vdW-DF-cx run on cuprite-type silver oxide (Pn-3m, No. 224), neutral Ag vacancy defect (VAg), O-rich case, periodic cell with 48 atoms (remark: doubtful: it includes the strain energy of another functional's geometry) finished: formation energy = -0.08 eV